Calculated properties

At the ωB97X-D3(BJ) level, gaseous Sb(SH)2 (name: bis(sulfanyl)antimony) shows a Sb–S distance (center to ligand) of 2.391 angstrom and a θ_S-Sb-S of 91 °. According to PBEsol ΔSCF on r2SCAN+rVV10 geometries, an N atom (in C12H31MoN4; bonded to 2 C and Mo; N-C 1.45 to 1.46 Å, N-Mo 1.96 Å) of the adsorbed product of the step O-H* + Mo(NtBu)2(NMe2)2 → O-Mo(NtBu)(NHtBu)(NMe2)2* on OH-terminated α-cristobalite SiO2(101) bearing 4.9 single Si–OH groups per square nanometer (surface concentration Γ = 0.61 nm⁻²) (remark: not checked against measurements; the product may have lower forms) has a core-level N 1s binding-energy shift (relative to N bonded to 2 C and Mo in gaseous Mo(NtBu)2(NMe2)2) of 0.63 eV. At the PBEsol on r2SCAN geometries level, the recoil ejection of OH from the surface of hydroxylated monoclinic HfO2(001), with 7.6 bridging OH per nm² (whole OH group kicked along the outward surface normal, 2 O–Hf bonds to the surface, group's O atom 0.51 Å below the topmost atom, 1.06 nm² cell, 0 K) (remark: not checked against measurements) shows a neutral OH removal energy at frozen geometry of 6.39 eV. According to PBEsol (partly with r2SCAN force constants) + T-matrix and Boltzmann transport, interstitial Fe in 3C-SiC (space group F-43m) (neutral, 2 unpaired electrons, 1e20 defects/cm³) (remark: the same calculation in r2SCAN missed its lab check; leaves out scattering by the defect's spin or reorientation; from a small supercell, whose images affect the defect strongly; the force constants are rough) has a mean phonon-defect scattering rate at 2 THz (force-constant perturbation only) of 0.13 ns⁻¹, a mean phonon-defect scattering rate at 3 THz (force-constant perturbation only) of 0.80 ns⁻¹, a mean phonon-defect scattering rate at 4 THz (force-constant perturbation only) of 3.1 ns⁻¹, a mean phonon-defect scattering rate at 6 THz (force-constant perturbation only) of 32 ns⁻¹, a mean phonon-defect scattering rate at 8 THz (force-constant perturbation only) of 100 ns⁻¹ and a mean phonon-defect scattering rate at 12 THz (force-constant perturbation only) of 130 ns⁻¹. According to r2SCAN+rVV10, a shorted capacitor of wurtzite Al0.67Sc0.33N (0001) between Pt(111) electrodes (8 cation planes thick, ordered alloy with zigzag chains of the rarer cation, fcc Pt strained to fit the film, abrupt single-domain model, with Al in place of all the outermost cations at its top interface, polarized away from the top interface, at the interface that the polarization points away from) (remark: not checked against measurements) has an areal density of N(film)–Pt(electrode) contacts of 10.9 per nm², a minimum d(N–Pt) across the interface (film N, electrode Pt) of 2.12 angstrom, an average N(film)–Pt(electrode) contact distance of 2.15 angstrom, an areal density of Al(film)–Pt(electrode) contacts of 25.3 per nm², a minimum d(Al–Pt) across the interface (film Al, electrode Pt) of 2.62 angstrom and an average Al(film)–Pt(electrode) contact distance of 2.93 angstrom. According to scalar-relativistic r2SCAN, an isolated Na⁰–Ar⁰ atom pair (sodium projectile, argon target at rest, energies in the laboratory system, classical scattering by the repulsive branch of the lowest state identified) (remark: not checked against measurements) has a cross-section for nuclear stopping at an energy of 158 eV of 208 eV Å², a cross-section for nuclear stopping at an energy of 473 eV of 318 eV Å², a cross-section for nuclear stopping at an energy of 1575 eV of 489 eV Å² and a cross-section for nuclear stopping at an energy of 4726 eV of 587 eV Å². At the scalar-relativistic CCSD(T) level, an isolated Ne⁰–As⁰ atom pair (lowest electronic state found, relative to the separated-atom limit) (remark: not checked against measurements) shows a two-body interaction energy at 0.15 Å separation of 10969.4 eV, a two-body interaction energy at 0.2 Å separation of 6329.3 eV, a two-body interaction energy at 0.25 Å separation of 4053.4 eV, a two-body interaction energy at 0.3 Å separation of 2663.5 eV, a two-body interaction energy at 0.35 Å separation of 1806.0 eV and a two-body interaction energy at 0.4 Å separation of 1263.6 eV. At the harmonic transition-state theory on optB88-vdW//rev-vdW-DF2 level, the reaction C6H6* + O* → cyclo[CCHCHCHCHCH]* + OH* on Ru(10-11) (remark: the same calculation in rev-vdW-DF2 missed its lab check on barriers) shows a log10 k_fwd (s⁻¹ per site, unit coverages) at 200 °C of -2.2, a log10 k_fwd (s⁻¹ per site, unit coverages) at 300 °C of 0.5, a log10 k_fwd (s⁻¹ per site, unit coverages) at 400 °C of 2.3 and a log₁₀(k_−1/s⁻¹), reverse step, per site with θ = 1 for each reacting adsorbate, T = 300 °C of 4.8. At the r2SCAN meta-GGA level, an O atom (bonded to 2 In, 1 Ga and 1 Zn; to 1 In, 1 Ga and 1 Zn without the defect; 3.61 Å from the defect) at interstitial H (charge +1; as a hydroxyl; nearest metals Zn at 2.5 Å, Zn at 2.5 Å, In at 2.6 Å, In at 2.8 Å and In at 3.1 Å) in amorphous InGaZnO4 (remark: such values missed their lab check; a learned potential made the glass; includes a lasting rearrangement of the glass) shows a ¹⁷O quadrupole coupling constant (C_Q) of 2.65 MHz and an asymmetry parameter of the nuclear quadrupole interaction of 0.71. At the r2SCAN+rVV10//rev-vdW-DF2 level, SiCl2F* dissociation into SiCl2* and F* on the Si-terminated C49-TiSi2(021) surface (a < c < b) (remark: not checked against measurements) shows a ΔE of reaction with adsorbates at infinite separation of -0.06 eV. At the HSE06 hybrid DFT level, Pt interstitial within a freestanding 1T-PtSe2 monolayer shows a stable charge state at midgap Fermi level of 0.00 e, a q_max (stable charge states) of 1 e and a most negative thermodynamically stable charge of -1 e. At the PBEsol at r2SCAN's lattice level, the Se–F complex (Se_Si–F_i) in diamond cubic silicon (0 charge state, slightly distorted from Cs to C1 symmetry) shows a defect bond length d_F-Si from a single-k-point calculation in the 64-site supercell of 1.639 angstrom. At the r2SCAN meta-GGA level, near-interfacial V_O defect with one H atom added, a-Al2O3 on a-InGaZnO4 (a-InGaZnO4 side of interface 1, d = 6.4 Å) (remark: one site in one model; the defect moves or rebonds away from this site; a lower structure may be missing; the passivant doesn't stay bonded at the defect; includes a wider rearrangement of the stack; not checked against measurements) shows an E_bind (> 0 if bound) relative to interstitial H 4.7 Å into amorphous InGaZnO4, EF at VBM (a-InGaZnO4) of -0.46 eV, an EB, positive when bound, relative to interstitial H 4.7 Å deep in amorphous InGaZnO4, EF at the centre of the amorphous InGaZnO4 gap of -0.46 eV and a H dissociation energy to interstitial H 4.7 Å into a-InGaZnO4, EF at the CBM of a-InGaZnO4 of -0.46 eV. At the B3LYP-D4/C-PCM level, the second intermediate in the aqueous cleavage of the Ge-O bond of GeH(GeH3)2-OH (a cluster model of germanium) by HF2⁻ (3 further explicit waters, etchant at 1 mol/L, associative path; at this point: adduct) shows an internuclear distance of the scissile Ge–O bond to the leaving group of 2.468 angstrom, a Ge–F bond distance (new bond) of 1.889 angstrom and an angle between the newly bound group and the leaving group at the reaction center of 175 °. At the CCSD(T) with measured sublimation enthalpies and rev-vdW-DF2's formation energy of the solid level, the reaction Ni(dmap)2(g) + SiH4(g) → NiSi(s) + 2 CH3N(CH3)CH2C(CH3)O(g) + 3 H2(g) (dmap: 1-dimethylamino-2-propoxide) shows a ΔH_298K for the reaction of 0.15 eV. According to HSE06 on r2SCAN geometries (VASP), yttrium at a substitutional gallium site at the extrinsic stacking fault on the (111) plane in gallium arsenide (space group F-43m, cubic) (charge state 0) (remark: not checked against measurements) has an E_seg at the site nearest the fault plane, negative for binding of -0.115 eV.